scandium bismuth selenide ScBiSe3 (P2_1/m) | HSE06 hybrid DFT | calculated bandgap energy 1.5 eV
LaNbS4 (P2/c) | TASK | electron effective mass m* 1.19 m0
CrMn2Ni intermetallic (P4/mmm), [100] axis strained uniaxially by -0.75% | optPBE-vdW (remark: doubtful) | average DOS within approximately ±0.2 eV of the Fermi level 0.910 states/eV per atom | average electron speed at the Fermi level 2.126 10⁵ m/s | spin polarization near EF -48.09 % | maximum atom-resolved spin moment 2.696 Bohr magnetons | strain energy per atom 0.256 meV/atom | longitudinal stress in uniaxial tension (+) or compression (−) -0.741 GPa
CdZnSnSe4 (I-4) | r²SCAN+D3(BJ) | formation enthalpy -0.6 eV atom⁻¹
TaVGa2 intermetallic (Amm2), +0.8% biaxial strain parallel to (001) | WC | average DOS within approximately ±0.2 eV of the Fermi level 0.361 states/eV per atom | average electron speed at the Fermi level 3.382 10⁵ m/s
AuPt2Zn intermetallic (I-4m2) | HISS | average DOS within approximately ±0.2 eV of the Fermi level 0.341 states/eV per atom | average electron speed at the Fermi level 7.451 10⁵ m/s
YSbO3 (R3m) | PET-OMat-S (machine-learned potential) | Hill-averaged shear modulus GH 23.61 GPa | Hill Young's modulus EH 63.15 GPa | elastic stiffness c11 135.7 GPa | elastic stiffness c12 79.47 GPa | elastic stiffness c13 36.23 GPa | elastic stiffness c33 67.66 GPa
BiSeCl (P3m1) | PBEsol+D3 (remark: doubtful: it relaxed to a cell whose proportions differ from the given one's by over 8%) | formation enthalpy -0.8 eV atom⁻¹